First-principles data

At the r2SCAN level, a neutral oxygen interstitial in Li2N2Ti (P-3m1) (45-atom cell) shows a maximum host-atom displacement of 0.137 Å.

At the HSE06 level, CuGd2O4 (I4/mmm) shows a total magnetic moment per atom of 2.14 Bohr magnetons per atom.

At the r2SCAN level, Cd2OSe(110) (I-42d) (3.9 Å film) shows an ionization potential of 6.10 eV.

According to PBEsol, ordered Al0.75Ga0.25O (C2) has a compression modulus of 100 GPa.